Crystal, Space group, Case, Theory, Remark, Highest Γ-point phonon frequency [cm⁻¹]
cubic sodium selenoantimonate, I-43m, 6 GPa, DFT-PBEsol, without LO-TO splitting, 265
Zn2SiSe4, I-42d, -, SevenNet-0 (machine-learned potential), without LO-TO splitting, 401
SrLa2PbO6, R-3, -, MACE-MPA-0 (machine-learned potential), without LO-TO splitting, 546
RbSbTe2, R3m, -, vdW-DF2, without LO-TO splitting, 136
CeRu2BP, Cmcm, -, DFT (r2SCAN), without LO-TO splitting, 818
Ca3GeO5, I4/mcm, -, rigid-ion Morse (force field), without LO-TO splitting, 937
Ca2Co3Au, R-3m, -, MACE-MPA-0 (machine-learned potential), without LO-TO splitting, 195
Sr4Zn3Ga, Pmm2, -, hybrid DFT (HSE06), without LO-TO splitting, 184